Calculated properties

[GLLB-SC] Ba4 Hf1 O12 Zr3 (space group Im-3m, #229) (remark: doubtful): hole eff. mass (directional harmonic avg.) = 2.081 m₀
[PBEsol] O4 Sc1 Ta1 (space group P-4m2, #115): hole eff. mass (directional harmonic avg.) = 1.201 m₀
[r2SCAN] In2GaAlO6 (space group R3) (remark: doubtful): hole eff. mass (directional harmonic avg.) = 1.901 m₀
[PBE] MgSn4O5 (space group R3m): hole eff. mass (directional harmonic avg.) = 4.328 m₀
[PBEsol] Cd1 O3 Sn1 (space group C2/m, #12), biaxially strained by -3% in the (001) plane (remark: doubtful): hole eff. mass (directional harmonic avg.) = 3.985 m₀
[PBEsol] ordered Si0.5Ge2.5N4 (space group Pm, #6), biaxially strained by +1.6% in the (001) plane: hole eff. mass (directional harmonic avg.) = 1.570 m₀
[PBE] Cd1 S3 Zn2 (space group P3m1, #156), -2.4% [1-100] uniaxial strain: hole eff. mass (directional harmonic avg.) = 0.487 m₀, strain energy per atom = 2.978 meV atom⁻¹, σ_uniaxial (tensile > 0) = -1.686 GPa
[PBEsol] ordered Ga1.5Al0.5O3 (space group Cm, #8), biaxially strained by -1.5% in the (010) plane (remark: doubtful): hole eff. mass (directional harmonic avg.) = 0.865 m₀
[PBEsol] stephanite (Ag5SbS4), biaxially strained by -2% in the (010) plane (remark: doubtful): hole eff. mass (directional harmonic avg.) = 0.927 m₀
[r2SCAN] Al2 B1 N3 (space group P3m1, #156), at 8 GPa: hole eff. mass (directional harmonic avg.) = 0.822 m₀
[PBEsol] ordered Sn0.25Si0.75O2 (space group C2, #5) (remark: doubtful): hole eff. mass (directional harmonic avg.) = 3.944 m₀
[PBE+D3(BJ)] Hf1 Pt1 S4 (space group P2/m, #10), -4.5% [001] uniaxial strain, lateral dimensions fixed: hole eff. mass (directional harmonic avg.) = 0.500 m₀, strain energy per atom = 14.51 meV atom⁻¹, σ_uniaxial (tensile > 0) = -5.326 GPa